Calculated properties

crystal	symmetry	method	remark	result
Na2SeCl2Br4	I4/m	HSE06	-	calculated Eg^dir 3.293 eV; reciprocal of the direction-averaged inverse hole effective mass 1.898 m0
trigonal V2C	P-3m1, No. 164	TPSS	doubtful	avg. Fermi velocity vF 2.051 10⁵ m/s